Task: estimate the DD-PBE0 result for N on O's site in amorphous In-Ga-Zn oxide (In:Ga:Zn = 1:4:1) (at an O site originally bonded to Ga at 1.88 Å, Ga at 1.89 Å, Ga at 2.00 Å, Fermi level at the conduction band minimum, against ½N2 and ½O2) (remark: a learned potential made the glass; not checked against measurements, and a related check on crystals missed; a single hole may be bound too weakly; one site in one model; may include the glass's own relaxation).
Answer: defect formation energy E^f[X^q] for q = 0 5.05 eV

Task: estimate the r2SCAN+rVV10//rev-vdW-DF2 result for Ru(PF2)(PF3)2 adsorbed on Ru(0001) (remark: the same calculation in rev-vdW-DF2 missed its lab check).
Answer: energy of formation from Ru(s), HF(g), PH$_{3}$(g) and H$_{2}$(g) -8.55 eV

Task: estimate the optB88-vdW//rev-vdW-DF2 result for Rh(211) with adsorbed NH (remark: the same calculation in rev-vdW-DF2 missed its lab check).
Answer: E$_{f}$ (vs. NH$_{3}$(g), H$_{2}$(g)) -0.23 eV

Q: What does rev-vdW-DF2 give for AlH2 adsorbed on Al/Rh-terminated RhAl(110) (remark: this method missed its lab check)?
A: The formation energy referenced to solid aluminum and H$_{2}$ gas is -1.48 eV.

Q: What does optB88-vdW//rev-vdW-DF2 give for atomic H coadsorbed with 16.2 preadsorbed Si atoms per nm² on Mo(321) (simulation cell of 1.11 nm² in the surface plane) (remark: the same calculation in rev-vdW-DF2 missed its lab check on clean surfaces)?
A: The formation energy E$_{f}$ with respect to gaseous H$_{2}$ is -0.18 eV and the change in adsorbate binding energy from the clean surface (positive = weakened, negative = strengthened) is 0.58 eV.

Task: estimate the r2SCAN+rVV10//rev-vdW-DF2 result for tailed-C7 adsorbed on Ir(211) (tailed-C7: a ring of six bare carbon atoms with a seventh on it) (remark: the same calculation in rev-vdW-DF2 missed its lab check).
Answer: E$_{f}$ (vs. CH$_{4}$(g), H$_{2}$(g)) 12.48 eV

Q: What does HISS give for O interstitial defect in amorphous Ga$_{2}$O$_{3}$ (at a site where it rests at charge 0 as a peroxide ion, with O bonded to Ga at 1.93 Å, Ga at 1.95 Å, and O bonded to Ga at 1.93 Å, Fermi level at the conduction band minimum, against ½O2) (remark: a learned potential made the glass; not checked against measurements, and a related check on crystals missed; one site in one model)?
A: The defect formation energy E^f[X^q] for q = 0 is 0.97 eV and the defect formation energy E^f[X^q] for q = -2 is -2.29 eV.

Q: What does DFT-r2SCAN give for fluorine incorporated in place of oxygen in an amorphous oxide of In, Ga and Zn in the atomic ratio 10:1:1 (at an O site originally bonded to In at 2.08 Å, Zn at 2.09 Å, In at 2.11 Å, In at 2.52 Å, Fermi level at the conduction band minimum, against ½F2 and ½O2) (remark: a learned potential made the glass; not checked against measurements; one site in one model; may include the glass's own relaxation; the ion has left its site, so it's more like an interstitial near a neutral vacancy; in a larger cell the conduction band may take its electrons)?
A: The defect formation energy E^f[X^q] for q = -1 is 0.45 eV.

Q: What does RPBE//rev-vdW-DF2 give for Al(CH3)2 adsorbed on Al-terminated θ-CuAl2(001) precovered with 2.2 acac per nm² (1.83 nm² cell, acac: acetylacetonate) (remark: the same calculation in rev-vdW-DF2 missed its lab check on clean surfaces; the surface itself rearranges; the layer has a lower arrangement that the search missed)?
A: The formation energy relative to Al(s), CH$_{4}$(g) and H$_{2}$(g) is 1.99 eV.

Task: estimate the DFT-r2SCAN result for STHs (O-O peroxide defect, q = +2) in a-Ga-Zn-O (Ga/Zn = 5/1) (on atoms within a few Å of an O site at the top of the valence band, originally bonded to Ga at 1.75 Å, Ga at 1.79 Å, Fermi level at the conduction band minimum, against the perfect film) (remark: a learned potential made the glass; not checked against measurements, and a related check on crystals missed; one site in one model; the holes would rather be in the valence band).
Answer: defect formation energy E^f[X^q] for q = +2 4.38 eV

Task: estimate the RPBE//rev-vdW-DF2 result for Ni(CH3CH(CH2)NCHCHNCH(CH3)CH3)(iPr-dad) adsorbed on Ni-terminated δ-Ni2Si(100) (axes b < a < c) (iPr-dad: 1,4-diisopropyl-1,4-diazabutadiene) (remark: the same calculation in rev-vdW-DF2 missed its lab check).
Answer: energy of formation from Ni(s), CH$_{4}$(g), NH$_{3}$(g) and H$_{2}$(g) 19.95 eV

Task: estimate the rev-vdW-DF2 result for cyclo[CH(SiH)CHCHCHCH] adsorbed on Si-terminated C54-TiSi2(111) (remark: this method missed its lab check).
Answer: ΔE$_{form}$ with SiH$_{4}$, CH$_{4}$ and H$_{2}$ gases as the energy reference 5.24 eV